First-principles data

formula; space group; case; theory; remark; result
MoSi₇C₈; P3m1; Ge atom occupying a Si lattice site (Ge_{Si}) (site 3 of 7), doped with 4.76% germanium; revTPSS; doubtful: the cells may differ in a second way, such as a distortion that only some of them made, so their differences needn't come from the stated change; DOS within ~0.4 eV of E_F 0.119 states/eV per atom
Ac₄Cu₃AgO₄SeS₃; Cm; -; r2SCAN; -; "direction-averaged hole mass m_h (harmonic mean) 0.795 m_0; formation energy referenced to the I4mm phases of Ac₄Cu₄O₄SeS₃ and Ac₄Ag₄O₄SeS₃ 11.65 meV/atom"
UFe₂P₂; P4/nmm; Mn atom occupying a Fe lattice site (Mn_{Fe}) (4-fold site), doped with 25% manganese; PBEsol; -; "cell spin magnetic moment 0.000 μB; largest local spin magnetic moment μ_spin 0.000 μB"
Cd₂SnBr₆; C2/m; In atom occupying a Cd lattice site (In_{Cd}), 1 of 8 replaced; rVV10; -; substitution energy 0.7 eV
RbTlIn₂ICl₃; Pm; -; PBEsol; -; calculated electronic band gap 2.0 eV
MgTe; Pmmn; (010) surface plane, 14.0 Å slab; HSE06; -; "average nearest-neighbor distance ⟨d_NN⟩ 2.767 Å; distance between the top and bottom atomic planes of the slab 11.77 Å; smallest interatomic separation 2.729 Å"
ordered Cd₀.₇₅Zn₀.₂₅S; Pm; -; HSE06; -; "calculated widest band gap in the vicinity of the Fermi level 2.240 eV; calculated occupied-unoccupied gap 2.240 eV"
scheelite-type NdAsO₄; -; -; SCAN+rVV10; -; net magnetic moment μ 0.5 μB per atom
MoNi2Al; P4/mmm; -; MACE-MPA-0 (machine-learned potential); without LO-TO splitting; highest Γ-point phonon frequency 286 cm^-1
Ni₅Cu₄; I4/mmm; -; MACE-MPA-0 (machine-learned potential); -; "C44 107.9 GPa; isotropic Poisson ratio (VRH) 0.314; aggregate compressional wave velocity V_P 5.340 km/s; isotropic aggregate V_S 2.783 km/s; θ_D^el 412.3 K"
Pd5AgZn4; P4/mmm; (110) surface, 8.2 Å film; r2SCAN; doubtful; DOS within ~0.2 eV of E_F 0.303 states/eV per atom
Y₅Sc₄In₄; I4/m; (101) surface plane, 8.8 Å slab; MACE-MPA-0 (machine-learned potential); -; surface formation energy 1.1 J/m^2
Co₈N; Fm3̄m; (111) surface plane, 16.4 Å slab; PBEsol; -; surface formation energy 2.6 J/m^2
ordered Cd₀.₅Zn₀.₅S; Pmc2₁; (010) surface plane, 13.8 Å slab; r2SCAN+D3(BJ); -; surface formation energy 0.6 J/m^2
ScZr2Ni2; P4/mbm; (100) surface, 3.6 Å film; HSE12s; -; DOS within ~0.2 eV of E_F 0.885 states/eV per atom
MoFeRhNi; I4̄m2; (100) surface plane, 9.1 Å slab; r2SCAN; doubtful; "DOS within ~0.2 eV of E_F 0.864 states/eV per atom; electron spin polarization in an energy window around E_F -16.99 %; largest local spin magnetic moment μ_spin 3.130 μB"
CaMgCu; Pbcm; Al atom occupying a Mg lattice site (Al_{Mg}), 1 of 8 replaced; PBEsol; -; substitution energy -0.5 eV
Ba₃SrTa₂O₉; P3̄m1; -; SevenNet-l3i5 (machine-learned potential); -; B_0 87 GPa
La₂Rh₃Ge; P6₃/mmc; (101̄0) surface plane, 9.7 Å slab; HSE06; -; calculated electronic band gap 0.0 eV
AgBiW₂O₈; C2/m; neutral O interstitial (Oᵢ), cell size N_atoms = 24; HISS; -; "calculated widest band gap in the vicinity of the Fermi level 4.336 eV; calculated occupied-unoccupied gap 4.336 eV"
ordered ScZrSe₁.₅S₁.₅; Pm; -; LDA; -; DOS within ~0.4 eV of E_F 0.310 states/eV per atom
FeCo₂Ga; Fm3̄m; Nb atom occupying a Ga lattice site (Nb_{Ga}), 1 of 8 replaced; PBEsol; -; substitution energy 1.0 eV
Rh₂Pt; P3̄m1; (0001) surface plane, 13.2 Å slab; HSE06; -; DOS within ~0.2 eV of E_F 1.045 states/eV per atom
L12 TiCo₃; -; Au atom occupying a Co lattice site (Au_{Co}), 1 of 24 replaced; MACE-MPA-0 (machine-learned potential); -; substitution energy 0.3 eV